We ran r2SCAN with HSE06 band edges on a P atom occupying a C lattice site (PC) in monoclinic B4C (Cm, #8) (Wyckoff 2a site, 6-fold coordinated by B, mean neighbour distance 1.74 Å) (remark: this method missed its lab check on levels) and found that its ZPL for capture of a valence-band hole (initial charge state -1) is 2.90 eV, its relaxation energy for hole capture in charge state -1 is 0.76 eV, its average vibrational quantum for hole capture by a center of charge -1 is 68 meV, its lower bound on the Huang–Rhys factor S for hole capture in charge state -1 is 11.2, its classical activation energy for non-radiative capture of a hole by the defect with charge -1 is 1.51 eV and its emission linewidth at 300 K for hole capture by the -1 charge state is 0.57 eV. We ran r2SCAN with HSE06 band edges on P in an interstitial position (P_{i}) in tetragonal HfSiO4 (I41/amd, #141) (remark: a lower state may be missing) and found that its E_ZPL (electron capture, initial charge +2) is 3.80 eV, its dFC (electron capture, initial charge state +2) is 1.29 eV, its average phonon energy for electron capture in charge state +2 is 77 meV, its Huang–Rhys factor S (lower bound, electron capture, q = +2) is 16.9, its classical barrier for nonradiative electron capture in the +2 charge state is 1.23 eV and its luminescence band width at 300 K for capture of an electron by the defect with charge +2 is 0.78 eV. When an Ag atom occupying a Sn lattice site (AgSn) in tetragonal Zn2SnO4 (P4122, #91) is calculated with r2SCAN with HSE06 band edges, the ZPL for capture of a valence-band hole (initial charge state -1) is 1.90 eV, the relaxation energy for hole capture in charge state -1 is 0.68 eV, the average vibrational quantum for hole capture by a center of charge -1 is 42 meV, the lower bound on the Huang–Rhys factor S for hole capture in charge state -1 is 15.9, the classical activation energy for non-radiative capture of a hole by the defect with charge -1 is 0.55 eV and the emission linewidth at 300 K for hole capture by the -1 charge state is 0.49 eV. We ran r2SCAN with HSE06 band edges on an Al atom occupying a Hf lattice site (AlHf) in o-HfO2 (Pca21, #29) (remark: this method missed its lab check on levels) and found that its E_ZPL (electron capture, initial charge 0) is 5.03 eV, its dFC (electron capture, initial charge state 0) is 1.24 eV, its average phonon energy for electron capture in charge state 0 is 54 meV, its Huang–Rhys factor S (lower bound, electron capture, q = 0) is 23.0, its classical barrier for nonradiative electron capture in the 0 charge state is 2.88 eV and its luminescence band width at 300 K for capture of an electron by the defect with charge 0 is 0.69 eV. We ran DD-RSH-CAM on a Ge atom occupying an As lattice site (GeAs) in AlAs (remark: this method missed its lab check on levels) and found that its E_ZPL (electron capture, initial charge 0) is 1.68 eV, its dFC (electron capture, initial charge state 0) is 0.33 eV, its average phonon energy for electron capture in charge state 0 is 40 meV, its Huang–Rhys factor S (lower bound, electron capture, q = 0) is 8.3, its classical barrier for nonradiative electron capture in the 0 charge state is 1.38 eV and its luminescence band maximum for radiative capture of an electron by the defect with charge 0 is 1.35 eV. When a Ta atom occupying a Ti lattice site (TaTi) in rutile TiO2 is calculated with DD-RSH-CAM (remark: this method missed its lab check on levels), the ZPL for capture of a valence-band hole (initial charge state 0) is 3.40 eV, the relaxation energy for hole capture in charge state 0 is 0.95 eV, the average vibrational quantum for hole capture by a center of charge 0 is 84 meV, the lower bound on the Huang–Rhys factor S for hole capture in charge state 0 is 11.3, the classical activation energy for non-radiative capture of a hole by the defect with charge 0 is 1.59 eV and the emission peak energy for radiative hole capture in charge state 0 is 2.46 eV. We ran HSE on Ti in an interstitial position (Ti_{i}) in zinc-blende BAs (remark: a lower state may be missing; a charge may not be stable; this method missed its lab check on levels) and found that its E_ZPL (electron capture, initial charge +2) is 1.57 eV, its dFC (electron capture, initial charge state +2) is 0.06 eV, its luminescence band maximum for radiative capture of an electron by the defect with charge +2 is 1.51 eV and its luminescence band width at 300 K for capture of an electron by the defect with charge +2 is 0.13 eV. When a Zn atom occupying a C lattice site (ZnC) in 4H-SiC (site 2b, first coordination shell 4 × Si, average site–Si distance 1.88 Å) is calculated with DD-RSH-CAM, the ZPL for capture of a valence-band hole (initial charge state 0) is 1.82 eV, the relaxation energy for hole capture in charge state 0 is 0.30 eV, the average vibrational quantum for hole capture by a center of charge 0 is 82 meV, the lower bound on the Huang–Rhys factor S for hole capture in charge state 0 is 3.6, the classical activation energy for non-radiative capture of a hole by the defect with charge 0 is 1.94 eV and the emission peak energy for radiative hole capture in charge state 0 is 1.52 eV.